Compound; Symmetry; Case; Functional; Result
TiSn2O6; P42/mnm; at 600 K; r²SCAN; "median phonon MFP for thermal transport 26 nm; median group velocity vg of the heat carriers 3.7 km/s; τ_median of heat-conducting phonons 5.8 ps"
Rb2Ti6O13; C2/m; at 600 K; r²SCAN; "lattice thermal conductivity κL of an individual 100 nm crystallite along the a axis 1.6 W/(m·K); κL along b in a single 100 nm grain 3.0 W/(m·K); c-axis lattice thermal conductivity of a single 100 nm grain 2.2 W/(m·K)"
SrMg2CrN4; Pmn21; at 300 K; r²SCAN; "phonon frequency below which 50% of the heat is carried for a grain size of 100 nm 76 1/cm; phonon frequency below which 90% of the heat is carried for a grain size of 100 nm 260 1/cm"
Mg3Sn2O7; Cmc2_1, No. 36; -; r²SCAN; "dNN(Mg–O) 2.00 Å; dNN(Sn–O) 2.04 Å"